DFT-LDA gives PdPt2BiTe (P2_1/m) (remark: doubtful: it includes the strain energy of another functional's geometry) a formation enthalpy of 0.0 eV atom⁻¹. DFT (PBEsol) predicts that Sr3Ag2Zn2Sb4 (P-3m1) (remark: without LO-TO splitting) has a highest phonon wavenumber at q = 0 (without LO–TO splitting) of 179 cm^-1. HSE06 hybrid DFT predicts that strontium metatantalate (P-31m) (under biaxial strain of +2.4% in the (10-10) plane) (remark: doubtful) has a reciprocal of the direction-averaged inverse hole effective mass of 4.817 mₑ. vdW-DF-cx gives LuInCl6 (C2) (remark: doubtful: it includes the strain energy of another functional's geometry) an E − E(C2/c ordering) of 8.449 meV atom⁻¹. WC predicts that Mg2CdHgTe4 (I-4) (under biaxial strain of +1.5% in the (001) plane) has a calculated direct gap Eg,dir of 1.093 eV. PET-OMat-S (machine-learned potential) predicts that MnCrP2 (P6_3/mmc) (in the unit cell of MnWP2) has a bulk modulus B0 of 36 GPa. r2SCAN meta-GGA predicts that GeSi4 (I4_1/amd) has a θD from elastic constants of 567.7 K. PBEsol+D3(BJ) predicts that chalcopyrite zinc tin diphosphide (under biaxial strain of +1% in the (001) plane) has a cell volume per atom of 22 Å^3/atom. r2SCAN meta-GGA predicts that Rh3Pt4 (Immm) (+1.2% uniaxial strain parallel to [001]) has a longest Rh bond length in the first coordination shell of 2.835 angstrom and a mean lateral strain ε_lat of -0.406 %. HSE06 hybrid DFT predicts that wolframite indium orthotantalate (P2/c) (under biaxial strain of -2% in the (010) plane) has an energy at which optical absorption first reaches 10 per micrometre of 5.832 eV, a R at 589 nm of 12.10 %, a real part of the complex refractive index at 589 nm of 2.067, an optical extinction coefficient at a wavelength of 589 nm of 0.000, a real part of the complex refractive index at 193 nm of 3.087 and an optical extinction coefficient at a wavelength of 193 nm of 0.592. B3PW91 predicts that Zn2Cd2SSe3 (P-42_1m) (in the unit cell of Mg2Zn2SSe3) has a calculated bandgap energy of 2.4 eV. r2SCAN meta-GGA predicts that In5AlP6 (Pm) has a cell volume per atom of 25 Å^3/atom. vdW-DF-cx gives MgCd2SSe2 (P3m1) (remark: doubtful: the gap is so narrow that the bands may be inverted) a conduction-band effective mass of 0.20 mₑ. OFR2 gives tetragonal lutetium digermanate a conduction-band effective mass of 0.39 mₑ. r2SCAN meta-GGA predicts that TaW5Mo (Fmm2) (-4.5% biaxial strain in (001), no Poisson relaxation) has a density of electronic states g(E) within roughly 0.2 eV on either side of the Fermi level of 0.393 states/eV per atom and an average in-plane stress (tensile positive) of -38.85 GPa. MGGAC gives Ca2Fe2Pb2C (C2/m) a density of electronic states g(E) within roughly 0.2 eV on either side of the Fermi level of 0.516 states/eV per atom.